formula	symmetry	case	method	remark	energy of formation [eV]
ordered Al₀.₂₅In₀.₇₅P	P4̄3m	neutral In_Al, 32-site supercell, all Δμ = 0 relative to the elemental phases	r2SCAN	-	0.71
4H-ZnS	P63mc	neutral Zn vacancy (site 1 of 2), 32-atom cell, Zn-rich	r2SCAN	doubtful: it includes the strain energy of another functional's geometry	4.61